Calculated properties

formula; system; functional; remark; E − 0.375 E(perovskite SrTiO3) − 0.625 E(perovskite CaTiO3) [meV per formula unit]
Ca-alloyed SrTiO3 perovskite with 5 Ca on the Sr sublattice per 8 formula units; one quasi-random cell, stress-free; r²SCAN+rVV10; "not checked against measurements; the perovskite cell's tilts and polarity may come from its cation order"; 68.2